Calculated properties

With transition-state theory on rev-vdW-DF2//r²SCAN+rVV10 (no better than guessing on published processes), we obtain for the initial uptake of Mo(CO)6 after the inhibitor benzotriazole (100 Pa; a layer with a one-molecule gap in each cell wherever it stays) on bare Mo(110) vs. amorphous Si3N4 (4.3 nm⁻² NH2, 4.3 nm⁻² NH) (p_precursor = 10 Pa) (remark: this method missed its lab check on sticking probabilities; first steps on ideal surfaces, not a film's selectivity; one patch of a glass that a learned potential made; the slab has a lower form; this approach missed its lab check on selectivity; uptake on Mo(110) may be too high; uptake on Si3N4 may be too high) a log10 of the relative uptake rate on Mo(110) versus Si3N4 at 150 °C of 15.0, a log10 of the relative uptake rate on Mo(110) versus Si3N4 at 250 °C of 12.9 and a log10 of the relative uptake rate on Mo(110) versus Si3N4 at 350 °C of 11.4.